Formula & System & Method & Remark & Result \\
\hline
In-Ga-Zn oxide (amorphous, 1:3:6 metal atomic ratio) & O atom (bonded to 1 In and 3 Zn at 1.97 to 2.10 Å), non-defective cell, melt-quench realization 1 & DFT (r2SCAN) & such values missed their lab check; a learned potential made the glass; the sign means little, as η is near 1 & quadrupole coupling C_Q of ¹⁷O -2.29 MHz; field-gradient asymmetry η 0.94 \\
β-Si3N4(0001) (NH2: 6.0 nm⁻², NH: 6.0 nm⁻²) & band of the Si-N stretch of NH2 bonded to Si (mixed with the motion of the slab's own bonds; 4 modes per cell) at the reacting site before the step N-H* + MoF6 → N-MoF5* + HF, slab model with a cell area of 1.5 nm² & r2SCAN+rVV10 & - & mean length of the stretching bonds 1.728 Å; Cartesian force constant between the bond's two atoms (along the bond) 20.2 eV/Å²; share of the named motion in the band 61 % \\
reaction cyclo[CH2CH2CH2CH2CH2]* → cyclo[CH2CH2CH2CH2CH]* + H* on Si-terminated TiSi(210) (axes b < c < a) & - & r2SCAN+rVV10//rev-vdW-DF2 & not checked against measurements & reaction energy (each species adsorbed separately) 0.40 eV \\
SiH2SiH2* decomposition to 2 SiH2* over Si-terminated PtSi(011) in the b < a < c axis convention & - & harmonic transition-state theory on RPBE//rev-vdW-DF2 & - & log10 of the forward rate constant in s⁻¹ (200 °C) -1.8; log10 of the forward rate constant in s⁻¹ (300 °C) 0.7; log10 of the forward rate constant in s⁻¹ (400 °C) 2.4; log10 of the backward rate constant in s⁻¹ (300 °C, per site at unit coverages) 8.1 \\
gas-phase dissociative ionization e⁻ + Ru(acac)2(CO) → Ru(acac)(CO)⁺ + acac + 2 e⁻ & acac: acetylacetonato & r2SCAN-D4//ωB97X-D3(BJ) & not checked against measurements & thermochemical threshold energy at 0 K 10.96 eV \\
the gas-phase dissociative electron attachment e⁻ + GeMe3Cl → GeMe3 + Cl⁻ & - & CCSD(T)//ωB97X-D3(BJ) & not checked against measurements & thermochemical threshold energy at 0 K 0.98 eV \\
a 5-atom Cu cluster on fluorinated α-Al2O3(0001), with 15.3 bridging F per nm² & lowest form found, unreacted with the surface & DFT-PBEsol & the same calculation in r2SCAN+rVV10 missed its lab check & binding energy per atom against isolated adatoms (positive if bound) 1.93 eV; energy to detach one atom as an isolated adatom 2.49 eV; energy per atom relative to the bulk metal 2.12 eV; binding energy per atom against free atoms (positive if bound) 1.95 eV; energy to split into adsorbed clusters of 3 and 2 atoms 2.80 eV \\
InGaZnO4 quenched into the amorphous state at 3 K ps⁻¹ & O atom (bonded to 2 Ga and 1 Zn; 2.70 Å from the defect) at interstitial H (charge -1; as H on metal; nearest metals Ga at 1.6 Å, Zn at 2.0 Å, Zn at 2.4 Å, Ga at 3.1 Å and Zn at 3.1 Å) & LAK on r2SCAN geometries & such values missed their lab check; a learned potential made the glass; usually not the lowest form at this charge & quadrupole coupling C_Q of ¹⁷O 4.57 MHz \\
conversion of adsorbed CHCHCHCHC(C)O and adsorbed oxygen into adsorbed CCHCHCHC(C)O and adsorbed OH on Ir(211) & - & rev-vdW-DF2 & a much lower path may exist & C-H distance in the transition state (breaking bond) 1.43 Å; H-O distance in the transition state (forming bond) 1.19 Å; magnitude of the transition state's imaginary frequency (rigid slab) 1348 cm-1; net Bader charge on the adsorbate in the transition state -1.31 e; zero-point correction to the forward barrier -0.14 eV \\
conversion of adsorbed Rh(C2H5)(PF3)2 and adsorbed hydrogen into adsorbed Rh(PF3)2 and adsorbed C2H6 on Rh(111) & - & harmonic transition-state theory on RPBE//rev-vdW-DF2 & - & log10 of the forward rate constant in s⁻¹ (200 °C, per site at unit coverages) 6.2; log10 of the forward rate constant in s⁻¹ (300 °C, per site at unit coverages) 7.5; log10 of the forward rate constant in s⁻¹ (400 °C, per site at unit coverages) 8.3; log10 of the backward rate constant in s⁻¹ (300 °C, per site at unit coverages) 2.8 \\
ferroelectric orthorhombic HfO2 & H_i center & DD-RSH-CAM & a lower state may be missing; this method missed its lab check & transition level above valence band (+1/-1) 4.77 eV; transition level below conduction band (+1/-1) 2.34 eV \\
one Ne atom on free-standing pristine monolayer 1H-TaS2 & at the transition state for passing through & rev-vdW-DF2 & - & distance from the sheet's mid-plane 0.76 Å; Bader charge of Ne -0.12 e; shortest distance from the guest Ne to the sheet's Ta 2.27 Å; widening of the opening (mean in-plane move of the nearest atoms away from the guest) 0.22 Å; largest displacement of an atom of the sheet 0.35 Å; deformation energy of the sheet 1.67 eV \\